Computed values

formula & space group & functional & cell volume per atom [Å3/atom] \\
\hline
SrPtTeO6 & P312 & r2SCAN meta-GGA & 14.3 \\